Compound; Space group; System; Method; Remark; Result
Cd6Zn2S2AsSe5; P3m1, No. 156; far configuration; WC; doubtful; "net spin magnetic moment per cell 0.002 μB; largest atomic spin magnetic moment 0.004 μB"
Ba2CuTeO6; I4/mmm, No. 139; tellurium-site selenium, sublattice concentration 1/4; r2SCAN+D3(BJ); -; "net spin magnetic moment per cell 4 μB; largest atomic spin magnetic moment 0.700 μB"
CrWN2; Cm, No. 8; chromium-site manganese, sublattice concentration 1/8; HSE06; -; "net spin magnetic moment per cell 1.626 μB; largest atomic spin magnetic moment 4.239 μB"
ordered GaTe0.25S0.75; P3m1, No. 156; neutral tellurium-on-gallium antisite defect (site 4 of 4), 32-atom host supercell; r2SCAN+D3(BJ); doubtful: the moment doesn't fit the electron count, so bands are partly filled on this k-mesh; "net spin magnetic moment per cell 1.211 μB; largest atomic spin magnetic moment 0.198 μB"
KDP-type H6AsNO4; -; arsenic-site tungsten, sublattice concentration 1/4; TASK; doubtful: a missing or small moment may come from starting with too little spin, or none; net spin magnetic moment per cell 0.019 μB
ordered Ga0.75Al0.25BN2; Cm, No. 8; neutral vacant nitrogen site (site 5 of 6), 32-atom host supercell; r²SCAN; -; "net spin magnetic moment per cell 1 μB; largest atomic spin magnetic moment 0.075 μB"
Ba4Bi2O; P21/m; neutral Bi vacancy (11-fold site), 28-atom cell; r2SCAN+D3(BJ); -; "net spin magnetic moment per cell 1 μB; largest atomic spin magnetic moment 0.034 μB"
ordered In0.75Ga0.125Al0.125N; Pm, No. 6; neutral native nitrogen interstitial, 32-atom host supercell; r2SCAN+rVV10; -; "net spin magnetic moment per cell 1.031 μB; largest atomic spin magnetic moment 0.344 μB"
MnFeIr2Co2Ga2; P-4m2, No. 115; manganese-site copper, sublattice concentration 1/4; r²SCAN; doubtful; net spin magnetic moment per cell 36.07 μB
AgNCO; P21/m, No. 11; silver-site manganese, sublattice concentration 1/8; N12; -; "net spin magnetic moment per cell 4 μB; largest atomic spin magnetic moment 3.765 μB"
wurtzite InP; P63mc; Nb substituting for In, 1 in 18; PBEsol+SOC; doubtful: the moment doesn't fit the electron count, so bands are partly filled on this k-mesh; "net spin magnetic moment per cell 1.793 μB; largest atomic spin magnetic moment 1.035 μB; max. abs. orbital moment on a single atom 0.046 μB"
wurtzite cadmium sulfide; -; sulfur-site germanium, sublattice concentration 1/24; PBEsol; -; "net spin magnetic moment per cell 2 μB; largest atomic spin magnetic moment 0.502 μB"
Pb2SnSTe2; P3m1, No. 156; tellurium-site bromine (next to 6 Pb), sublattice concentration 1/8; TASK; doubtful; "net spin magnetic moment per cell 0.000 μB; largest atomic spin magnetic moment 0.000 μB"
ThPbI6; P-31c, No. 163; iodine-site tellurium, sublattice concentration 1/24; Hartree-Fock; -; "net spin magnetic moment per cell 1 μB; largest atomic spin magnetic moment 0.670 μB"
scrutinyite-type tin dioxide; -; tin-site manganese, 25% Mn substitution; r²SCAN; -; "net spin magnetic moment per cell 3 μB; largest atomic spin magnetic moment 2.647 μB"
PH4I; P4/nmm, No. 129; phosphorus-site molybdenum, sublattice concentration 1/8; SCAN+rVV10; -; "net spin magnetic moment per cell 0.996 μB; largest atomic spin magnetic moment 0.938 μB"
LiHFeAsO5; P-1, No. 2; oxygen-site phosphorus (site 4 of 5), sublattice concentration 1/20; r2SCAN+rVV10; not the ground state; "net spin magnetic moment per cell 19 μB; largest atomic spin magnetic moment 4.119 μB"
SrB2PtO6; R-3; Zn substituting for B, 1 in 8; AM05+U; -; "net spin magnetic moment per cell 1 μB; largest atomic spin magnetic moment 0.132 μB"
Ge3AsP2; C2/m, No. 12; germanium-site indium (next to 1 Ge and 3 P), sublattice concentration 1/18; HSE06+D3(BJ); doubtful; "net spin magnetic moment per cell 0.500 μB; largest atomic spin magnetic moment 0.050 μB"
Fe3SnC; Pm-3m, No. 221; tin-site indium, sublattice concentration 1/8; HISS; doubtful; net spin magnetic moment per cell 47.14 μB
In5GaAs2Sb4; Cm, No. 8; indium-site titanium (site 2 of 5), sublattice concentration 1/15; vdW-DF; doubtful: the moment doesn't fit the electron count, so bands are partly filled on this k-mesh; "net spin magnetic moment per cell 0.833 μB; largest atomic spin magnetic moment 0.887 μB"
NaICl2; R-3m, No. 166; iodine-site tellurium, sublattice concentration 1/7; PBEsol+D3(BJ); -; "net spin magnetic moment per cell 1 μB; largest atomic spin magnetic moment 0.738 μB"
MnAt2; C2/m, No. 12; neutral interstitial lithium, 36-atom host supercell; r²SCAN; doubtful; "net spin magnetic moment per cell 0.000 μB; largest atomic spin magnetic moment 4.607 μB"
LiSnBr3; P-1, No. 2; bromine-site sulfur (next to 1 Li), sublattice concentration 1/18; PBEsol; doubtful: it relaxed to a cell whose proportions differ from the given one's by over 8%; "net spin magnetic moment per cell 1 μB; largest atomic spin magnetic moment 0.213 μB"